Computed values

PET-OMat-S (machine-learned potential) run on CoMnRu2 (Imm2) finished: formation energy = 0.18 eV per atom
PBE+D3(BJ) run on BiNaP2Se6 (P21) (remark: doubtful: it includes the strain energy of another functional's geometry) finished: formation energy = -0.35 eV per atom
PBEsol+D3(BJ) run on Tl3Cu5O4 (C2) (remark: doubtful: it includes the strain energy of another functional's geometry) finished: formation energy = -0.31 eV per atom
TPSS run on CdCsF2I (Pmmm) (remark: doubtful: it includes the strain energy of another functional's geometry) finished: formation energy = -1.90 eV per atom